Calculated properties

N4WY2 in Fd-3m by r²SCAN -> volume 14 Å³/atom
Fe12O15(OH)6·H2O in C2 by r²SCAN+U+rVV10 -> formation energy -1.5 eV/atom
AlF7Mn in C2 by r²SCAN+U -> density 3.65 g/cm³, energy above competing phases 15 meV/atom
Bi2FeTe5Zn in P-3m1 by r²SCAN+rVV10 -> volume 31 Å³/atom